LDA run on Sc3SbTe2 (Immm) finished: near-Fermi-level density of states (DOS, window half-width ≈ 0.2 eV) = 0.652 states/eV per atom
HSE06+D3(BJ) run on Sb4Te3 (R-3m), at 1.5 GPa finished: near-Fermi-level density of states (DOS, window half-width ≈ 0.2 eV) = 0.065 states/eV per atom
r2SCAN run on FeAlGe (P4/nmm) finished: lattice parameter a = 3.941 Å, lattice constant c = 5.443 Å, mass density = 6.107 g/cm³, average nearest-neighbor distance ⟨d_NN⟩ = 2.438 Å, d_min(Fe–first shell) = 2.424 Å, maximum first-shell Fe–neighbour separation r_max = 2.787 Å
r2SCAN run on Cs2KPdCl5F (Cm) finished: formation enthalpy = -1.8 eV/atom